Computed values

| crystal | space group | case | method | remark | result |
|---|---|---|---|---|---|
| KAgIn2Se4 | I-4 | - | r2SCAN | doubtful | direction-averaged hole mass m<sub>h</sub> (harmonic mean) 2.695 m_0 |
| BiCa<sub>4</sub>OSb | Cmcm, orthorhombic | - | r2SCAN | - | atomic volume 26 Å^3/atom |
| In3GaSb4 | Cm | (010) surface, 4.6 Å film | PBE | - | specific surface energy 0.3 J/m² |
| (0 0 1) KS<sub>2</sub>Sb surface | C2/c, monoclinic | t<sub>film</sub> = 5.8 Å | r2SCAN | - | ionisation energy 5.0 eV |